First-principles data

1. K4Li3Be3(BF4)F12 (P-43n): r2SCAN+rVV10 density 2.20 g/cm³, cohesive energy 4.82 eV/atom
2. TiNbB₂Cl₂ (P3m1, No. 156): DFT-PBEsol formation energy -1.2 eV/atom